Calculations on Y-site Nb in rhombohedral YOF (space group R-3m, no. 166) with r²SCAN yield a Bader charge on Nb for defect charge state q = +2 of 2.86 e, a Bader charge on Nb for defect charge state q = +1 of 2.47 e and a Bader charge on Nb for defect charge state q = 0 of 2.07 e.